Computed values

Formula, Symmetry, Case, Functional, Remark, Result
ScAg2CoF7, "Imma, #74", "Ca_Sc, 1/4 substitution", PBEsol+DMFT, not the ground state, largest lasting moment of a d shell in the paramagnet 2.905 μB; largest instantaneous moment of a d shell 2.921 μB
ZrPdGe, Cmc21, -, PBEsol+DMFT, -, largest lasting moment of a d shell in the paramagnet 0.000 μB; largest instantaneous moment of a d shell 0.809 μB; mass enhancement of the quasiparticles 1.010